- KLuTe2 [R-3m]: LMBJ hole mass (harmonic mean over directions) 0.411 m_e